Calculated properties

Q: What does r2SCAN-D4//ωB97X-D3(BJ) give for the loss of Br⁻ from MnBr(CO)3 on gas-phase electron attachment to leave neutral Mn(CO)3 (remark: not checked against measurements; the double hybrid and the other functionals disagree)?
A: The thermodynamic threshold energy at 0 K is 0.47 eV.

Task: estimate the r2SCAN-D4//ωB97X-D3(BJ) result for the gas-phase dissociative ionization e⁻ + Ni(CO)2(thf) → Ni(CO)(thf) + CO⁺ + 2 e⁻ (thf: tetrahydrofuran) (remark: not checked against measurements).
Answer: thermodynamic threshold energy at 0 K 15.54 eV

Q: What does ωB97M-V//ωB97X-D3(BJ) give for the gas-phase dissociative electron attachment e⁻ + Zr(OMe)4(CO) → Zr(OMe)4⁻ + CO (remark: not checked against measurements)?
A: The thermodynamic threshold energy at 0 K is 0.63 eV.

Task: estimate the CCSD(T)//ωB97X-D3(BJ) result for the loss of O⁻ from FeOCl on gas-phase electron attachment to leave neutral FeCl (remark: not checked against measurements; some of this molecule's thresholds have a large triples correction; a ground state's spin is unsure).
Answer: thermodynamic threshold energy at 0 K 3.41 eV

Task: estimate the B2GP-PLYP-D3(BJ)//ωB97X-D3(BJ) result for the gas-phase dissociative ionization e⁻ + GaMe2(iPr) → GaMe(iPr) + CH3⁺ + 2 e⁻ (remark: not checked against measurements).
Answer: thermodynamic threshold energy at 0 K 12.92 eV

Task: estimate the ωB97M-V//ωB97X-D3(BJ) result for the loss of Cl⁻ from CClBrI on gas-phase electron attachment to leave neutral CBrI (remark: not checked against measurements).
Answer: thermodynamic threshold energy at 0 K -0.50 eV

Task: estimate the B2GP-PLYP-D3(BJ)//ωB97X-D3(BJ) result for dissociative electron capture by gaseous Co(CO)2(NO)(NH3) to form the Co(CO)2(NH3)⁻ anion and neutral NO (remark: not checked against measurements; the double hybrid and the other functionals disagree).
Answer: thermodynamic threshold energy at 0 K -1.63 eV

Q: What does ωB97M-V//ωB97X-D3(BJ) give for the gas-phase electron-impact dissociative ionization e + MoCl6 → MoCl5⁺ + Cl + 2e (remark: not checked against measurements)?
A: The thermodynamic threshold energy at 0 K is 10.39 eV.

Q: What does B2GP-PLYP-D3(BJ)//ωB97X-D3(BJ) give for the gas-phase ion-pair formation e⁻ + HfCp2Cl → HfCpCl⁺ + Cp⁻ + e⁻ (remark: not checked against measurements)?
A: The thermodynamic threshold energy at 0 K is 9.38 eV.

Task: estimate the PBE0-D3(BJ)//ωB97X-D3(BJ) result for the gas-phase electron-impact dissociative ionization e + GaH3(PH3) → GaH2(PH3)⁺ + H + 2e (remark: not checked against measurements).
Answer: thermodynamic threshold energy at 0 K 9.23 eV

Task: estimate the r2SCAN-D4//ωB97X-D3(BJ) result for the reaction B(OH2)(g) + e⁻ → B⁺(g) + H2O(g) + 2e⁻ (remark: not checked against measurements; the neutral has a lower form).
Answer: thermodynamic threshold energy at 0 K 9.14 eV

Task: estimate the ωB97M-V//ωB97X-D3(BJ) result for the gas-phase electron-impact dissociative ionization e + CrO2Cl → CrOCl⁺ + O + 2e (remark: not checked against measurements; unsure, as CCSD(T) disagrees; the double hybrid and the other functionals disagree; a ground state's spin is unsure).
Answer: thermodynamic threshold energy at 0 K 13.46 eV